Simulation summary

SCAN run on CMoSiW (space group P31m) (remark: doubtful: it includes the strain energy of another functional's geometry) finished: ΔE_mix vs. P-6m2 Mo2CSi and P-6m2 W2CSi = -4.700 meV atom⁻¹
DFT (PBE) run on C3MoSi3W5 (space group P31m) (remark: doubtful: it includes the strain energy of another functional's geometry) finished: ΔE_mix vs. P-6m2 Mo2CSi and P-6m2 W2CSi = -2.268 meV atom⁻¹